Computed values

When Sr2AuScO4 (space group Imma) is calculated with a fit to the RPA's screening (on r2SCAN's bands), the inverse screening length is 1.34 Å⁻¹.
When titanium nitride (spin-orbit: if heavy) is calculated with r²SCAN, the logarithmic average phonon frequency ω_log in r2SCAN, including any spin-orbit correction is 33.6 meV, the defect-free London length λ_L calculated with r2SCAN, including the spin-orbit correction if any is 33 nm, the coherence length ξ of the defect-free superconductor from r2SCAN, with any correction for spin-orbit interaction is 49 nm, the relative spread of the superconducting gap over the Fermi surface (r2SCAN, with any SOC correction) is 36 % and the λ_ep⟨(ħω)²⟩ in r²SCAN, including any correction for spin–orbit coupling is 1271 meV².
Experiment gives ZnSe (F-43m) a formation enthalpy of -163 kJ/mol (298 K). We ran r2SCAN+rVV10 on wurtzite zinc selenide (space group P63mc) and found that its E_form is -0.82 eV per atom.
We ran r2SCAN, intrinsic part, bands filled at 300 K on tantalum hemicarbide (space group Pnnm) and found that its intrinsic spin Hall conductivity calculated with r²SCAN is -1101 ħ/e S/cm and its unconventional spin Hall conductivity (r²SCAN, spin polarisation along the spin flow) is 76 ħ/e S/cm.